First-principles data

Q: What does PBEsol with a finer k-mesh on r2SCAN+rVV10 geometries give for a shorted capacitor of tetragonal (P4mm) PbZr0.5Ti0.5O3 (001) between Au(001) electrodes (17 cation planes thick, ending in (Zr,Ti)O2, ordered alloy, fcc Au strained to fit the film, abrupt single-domain model) (remark: the same calculation in r2SCAN+rVV10 missed its lab check; sensitive to the k-mesh; includes any change in the interface's bonding)?
A: The change in the electron barrier on polarization switching (pointing away from the electrode minus toward it) is 1.10 eV.

Task: estimate the RPBE on r2SCAN+rVV10 geometries result for (001)-oriented polar orthorhombic HfO2 (space group Pca2_1) between short-circuited (0001)-oriented hafnium electrodes (8 cation layers thick, hcp Hf strained to match the film, abrupt interfaces, single domain, polarization relative to cubic fluorite) (remark: the same calculation in r2SCAN+rVV10 missed its lab check; the electrode is strained by up to 5.6%; includes any change in the interface's bonding).
Answer: change in the electron barrier on polarization switching (pointing away from the electrode minus toward it) -0.61 eV

Q: What does r2SCAN+rVV10 give for a zero-bias junction of FE Hf0.5Zr0.5O2(001) (Pca2_1) with Ta-terminated TaN(111) on both sides (8 cation planes thick, ordered alloy, rock-salt TaN strained to fit the film, abrupt single-domain model, polarization counted from cubic fluorite, with 1/2 O added and 1/2 H added for each outermost cation at its top interface, at the top electrode) (remark: this method missed its lab check; an electrode reconstructed; includes any change in the interface's bonding)?
A: The change in the electron barrier on polarization switching (pointing away from the electrode minus toward it) is -1.04 eV and the effective screening length is -0.071 Å.

Task: estimate the LDA on r2SCAN+rVV10 geometries result for a short-circuited IrAl(110)/HfO2(001)/IrAl(110) capacitor with a ferroelectric Pca2_1 film (single-domain film of 8 cation layers, sharp interfaces, IrAl (CsCl structure) strained to the film lattice, P relative to cubic fluorite) (remark: the same calculation in r2SCAN+rVV10 missed its lab check; sensitive to the k-mesh; includes any change in the interface's bonding).
Answer: change in the electron barrier on polarization switching (pointing away from the electrode minus toward it) -0.27 eV

Task: estimate the RPBE on r2SCAN+rVV10 geometries result for a short-circuited RuAl(110)/HfO2(001)/RuAl(110) capacitor with a ferroelectric Pca2_1 film (single-domain film of 8 cation layers, sharp interfaces, RuAl (CsCl structure) strained to the film lattice, P relative to cubic fluorite) (remark: the same calculation in r2SCAN+rVV10 missed its lab check; includes any change in the interface's bonding).
Answer: change in the electron barrier on polarization switching (pointing away from the electrode minus toward it) -0.64 eV

Task: estimate the spin-polarized r2SCAN+rVV10 on geometries relaxed without spin result for a zero-bias junction of FE ZrO2(001) (Pca2_1) with Ti-terminated TiN(111) on both sides (8 cation planes thick, rock-salt TiN strained to fit the film, abrupt single-domain model, polarization counted from cubic fluorite, with 1/2 O removed and 1/2 F added for each outermost cation at its top interface, at the bottom electrode) (remark: the same calculation in r2SCAN+rVV10 missed its lab check; a band edge is near the Fermi level in r2SCAN+rVV10, so carriers may spill into the film; electrons in the film probably pin an interface's barrier; includes any change in the interface's bonding).
Answer: change in the electron barrier on polarization switching (pointing away from the electrode minus toward it) 0.61 eV

Q: What does LDA on r2SCAN+rVV10 geometries give for (111)-oriented polar orthorhombic ZrO2 (space group Pca2_1) between short-circuited (0001)-oriented ruthenium electrodes (6 cation planes thick, hcp Ru strained to fit the film, abrupt single-domain model, polarization counted from cubic fluorite, with 1/2 F added for each outermost cation at its top interface, at the top electrode) (remark: the same calculation in r2SCAN+rVV10 missed its lab check; rough, as the potential in the film isn't linear; includes any change in the interface's bonding)?
A: The change in the electron barrier on polarization switching (pointing away from the electrode minus toward it) is -0.21 eV.

Q: What does LDA on r2SCAN+rVV10 geometries give for (111)-oriented polar orthorhombic Hf0.5Zr0.5O2 (space group Pca2_1) between short-circuited (0001)-oriented ruthenium electrodes (6 cation planes thick, ordered alloy, hcp Ru strained to fit the film, abrupt single-domain model, polarization counted from cubic fluorite, with Mo in place of the metal of the electrode's first plane at its top interface, at the top electrode) (remark: the same calculation in r2SCAN+rVV10 missed its lab check; includes any change in the interface's bonding)?
A: The change in the electron barrier on polarization switching (pointing away from the electrode minus toward it) is -0.12 eV.

Q: What does r2SCAN+rVV10 give for a shorted thin-film capacitor of wurtzite-structured Zn0.67Mg0.33O(0001) with Zr-terminated ZrN(111) as top and bottom electrodes (t = 8 cation layers, cation-ordered alloy (minority species in zigzag chains), ZrN (B1) strained to lattice-match the film, monodomain state) (remark: this method missed its lab check; an interface reacted; carriers spilled into the film in r2SCAN+rVV10, so barriers and fields reflect a pinned band edge, not the interface; includes any change in the interface's bonding)?
A: The change in the electron barrier on polarization switching (pointing away from the electrode minus toward it) is 0.83 eV and the effective screening length is 0.047 Å.

Q: What does RPBE on r2SCAN+rVV10 geometries give for a shorted capacitor of polar (Pca21) ZrO2 (001) between W(110) electrodes (8 cation planes thick, bcc W strained to fit the film, abrupt single-domain model, polarization counted from cubic fluorite, with 1/2 H added for each outermost cation at its top interface, at the bottom electrode) (remark: the same calculation in r2SCAN+rVV10 missed its lab check; includes any change in the interface's bonding)?
A: The change in the electron barrier on polarization switching (pointing away from the electrode minus toward it) is -0.33 eV.

Q: What does PBEsol on r2SCAN+rVV10 geometries give for a shorted capacitor of polar (Pca21) Hf0.5Zr0.5O2 (001) between Mo(110) electrodes (8 cation planes thick, ordered alloy, bcc Mo strained to fit the film, abrupt single-domain model, polarization counted from cubic fluorite, with Hf in place of all the outermost cations at its top interface, at the bottom electrode) (remark: the same calculation in r2SCAN+rVV10 missed its lab check; includes any change in the interface's bonding)?
A: The change in the electron barrier on polarization switching (pointing away from the electrode minus toward it) is -0.06 eV.

Task: estimate the TASK on r2SCAN+rVV10 geometries result for a zero-bias junction of FE HfO2(001) (Pca2_1) with Ti-terminated TiN(111) on both sides (8 cation planes thick, rock-salt TiN strained to fit the film, abrupt single-domain model, polarization counted from cubic fluorite, with 1/2 F added for each outermost cation at its top interface, at the bottom electrode) (remark: the same calculation in r2SCAN+rVV10 missed its lab check; includes any change in the interface's bonding).
Answer: change in the electron barrier on polarization switching (pointing away from the electrode minus toward it) -0.19 eV

Q: What does PBEsol with a finer k-mesh on r2SCAN+rVV10 geometries give for a shorted capacitor of polar (Pca21) HfO2 (001) between N-ended ZrN(111) electrodes (8 cation planes thick, rock-salt ZrN strained to fit the film, abrupt single-domain model, polarization counted from cubic fluorite) (remark: the same calculation in r2SCAN+rVV10 missed its lab check; the electrode is strained by up to 6.9%; an electrode reconstructed; includes any change in the interface's bonding)?
A: The change in the electron barrier on polarization switching (pointing away from the electrode minus toward it) is -1.45 eV.

Task: estimate the RPBE on r2SCAN+rVV10 geometries result for a shorted capacitor of polar (Pca21) Hf0.5Zr0.5O2 (001) between Ti-ended TiN(111) electrodes (8 cation planes thick, ordered alloy, rock-salt TiN strained to fit the film, abrupt single-domain model, polarization counted from cubic fluorite, with 1/6 O removed for each outermost cation at its top interface, at the bottom electrode) (remark: the same calculation in r2SCAN+rVV10 missed its lab check; a band edge is near the Fermi level in r2SCAN+rVV10, so carriers may spill into the film; electrons in the film probably pin an interface's barrier; includes any change in the interface's bonding).
Answer: change in the electron barrier on polarization switching (pointing away from the electrode minus toward it) 0.40 eV

Task: estimate the LDA on r2SCAN+rVV10 geometries result for a shorted capacitor of polar (Pca21) Hf0.5Zr0.5O2 (001) between W(110) electrodes (8 cation planes thick, ordered alloy, bcc W strained to fit the film, abrupt single-domain model, polarization counted from cubic fluorite, with Mo in place of the metal of the electrode's first plane at its top interface, at the top electrode) (remark: the same calculation in r2SCAN+rVV10 missed its lab check; includes any change in the interface's bonding).
Answer: change in the electron barrier on polarization switching (pointing away from the electrode minus toward it) 0.00 eV

Q: What does PBEsol with a finer k-mesh on r2SCAN+rVV10 geometries give for a zero-bias junction of FE Hf0.5Zr0.5O2(001) (Pca2_1) with O-terminated RuO2(100) on both sides (8 cation planes thick, ordered alloy, rutile RuO2 strained to fit the film, abrupt single-domain model, polarization counted from cubic fluorite, with 1/2 H added for each outermost cation at its top interface, at the top electrode) (remark: the same calculation in r2SCAN+rVV10 missed its lab check; an electrode reconstructed; sensitive to spin; includes any change in the interface's bonding)?
A: The change in the electron barrier on polarization switching (pointing away from the electrode minus toward it) is 0.75 eV.

Q: What does RPBE on r2SCAN+rVV10 geometries give for a parallel-plate capacitor of wurtzite-type AlN(0001) with both Cr(001) plates grounded (single-domain film of 8 cation layers, sharp interfaces, bcc Cr electrodes strained to the film lattice) (remark: the same calculation in r2SCAN+rVV10 missed its lab check; sensitive to spin; includes any change in the interface's bonding)?
A: The change in the electron barrier on polarization switching (pointing away from the electrode minus toward it) is -0.03 eV.

Task: estimate the PBEsol on r2SCAN+rVV10 geometries result for a zero-bias junction of FE HfO2(001) (Pca2_1) with B-terminated ZrB2(0001) on both sides (single-domain film of 8 cation layers, sharp interfaces, ZrB2 (AlB2 structure) strained to the film lattice, P relative to cubic fluorite) (remark: the same calculation in r2SCAN+rVV10 missed its lab check; includes any change in the interface's bonding).
Answer: change in the electron barrier on polarization switching (pointing away from the electrode minus toward it) -1.09 eV

Q: What does LDA on r2SCAN+rVV10 geometries give for a Pca2_1 Hf0.5Zr0.5O2(111) ferroelectric capacitor with Rh(111) electrodes under short-circuit boundary conditions (6 cation planes thick, ordered alloy, fcc Rh strained to fit the film, abrupt single-domain model, polarization counted from cubic fluorite, with 1 O removed for each outermost cation at its top interface, at the bottom electrode) (remark: the same calculation in r2SCAN+rVV10 missed its lab check; includes any change in the interface's bonding)?
A: The change in the electron barrier on polarization switching (pointing away from the electrode minus toward it) is -0.17 eV.

Task: estimate the PBEsol with a finer k-mesh on r2SCAN+rVV10 geometries result for a shorted capacitor of wurtzite Al0.75Y0.25N (0001) between N-ended ZrN(111) electrodes (8 cation planes thick, ordered alloy with zigzag chains of the rarer cation, rock-salt ZrN strained to fit the film, single domain) (remark: the same calculation in r2SCAN+rVV10 missed its lab check; an electrode reconstructed; an interface reacted; includes any change in the interface's bonding).
Answer: change in the electron barrier on polarization switching (pointing away from the electrode minus toward it) 0.75 eV

Task: estimate the PBEsol with a finer k-mesh on r2SCAN+rVV10 geometries result for (001)-oriented polar orthorhombic HfO2 (space group Pca2_1) between short-circuited (0001)-oriented ruthenium electrodes (8 cation layers thick, hcp Ru strained to match the film, abrupt interfaces, single domain, polarization relative to cubic fluorite) (remark: the same calculation in r2SCAN+rVV10 missed its lab check; the electrode is strained by up to 6.4%; includes any change in the interface's bonding).
Answer: change in the electron barrier on polarization switching (pointing away from the electrode minus toward it) -0.47 eV

Q: What does TASK on r2SCAN+rVV10 geometries give for a parallel-plate capacitor of wurtzite-type Al0.67Sc0.33N(0001) with both Mo(110) plates grounded (8 cation planes thick, ordered alloy with zigzag chains of the rarer cation, bcc Mo strained to fit the film, abrupt single-domain model, with W in place of the metal of the electrode's first plane at its top interface, at the bottom electrode) (remark: the same calculation in r2SCAN+rVV10 missed its lab check; includes any change in the interface's bonding)?
A: The change in the electron barrier on polarization switching (pointing away from the electrode minus toward it) is -0.37 eV.

Task: estimate the spin-polarized r2SCAN+rVV10 on geometries relaxed without spin result for (001)-oriented polar orthorhombic ZrO2 (space group Pca2_1) between short-circuited (111)-oriented palladium electrodes (8 cation monolayers, single-domain state, abrupt contacts to face-centred cubic Pd strained onto the film, P defined relative to centrosymmetric cubic fluorite) (remark: the same calculation in r2SCAN+rVV10 missed its lab check; the electrode is strained by up to 5.9%; includes any change in the interface's bonding).
Answer: change in the electron barrier on polarization switching (pointing away from the electrode minus toward it) -0.67 eV

Q: What does TASK on r2SCAN+rVV10 geometries give for a shorted capacitor of polar (Pca21) Hf0.5Zr0.5O2 (001) between Re(0001) electrodes (8 cation planes thick, ordered alloy, hcp Re strained to fit the film, abrupt single-domain model, polarization counted from cubic fluorite) (remark: the same calculation in r2SCAN+rVV10 missed its lab check; the electrode is strained by up to 5.5%; includes any change in the interface's bonding)?
A: The change in the electron barrier on polarization switching (pointing away from the electrode minus toward it) is -1.00 eV.

Task: estimate the RPBE on r2SCAN+rVV10 geometries result for a shorted capacitor of tetragonal (P4mm) PbZr0.5Ti0.5O3 (001) between V(001) electrodes (16 cation planes thick, ending in (Zr,Ti)O2 below and PbO above, ordered alloy, bcc V strained to fit the film, single domain, at the top electrode) (remark: the same calculation in r2SCAN+rVV10 missed its lab check; the electrode is strained by up to 5.3%; a band edge is near the Fermi level in r2SCAN+rVV10, so carriers may spill into the film; an interface reacted; carriers spilled into the film in r2SCAN+rVV10, so barriers and fields reflect a pinned band edge, not the interface; includes any change in the interface's bonding).
Answer: change in the electron barrier on polarization switching (pointing away from the electrode minus toward it) 0.56 eV

Q: What does r2SCAN+rVV10 give for a shorted capacitor of wurtzite Al0.86Sc0.14N (0001) between N-ended WN(0001) electrodes (8 cation planes thick, ordered alloy with zigzag chains of the rarer cation, NiAs-type WN strained to fit the film, abrupt single-domain model) (remark: this method missed its lab check; an electrode reconstructed; includes any change in the interface's bonding)?
A: The change in the electron barrier on polarization switching (pointing away from the electrode minus toward it) is -0.33 eV and the effective screening length is -0.012 Å.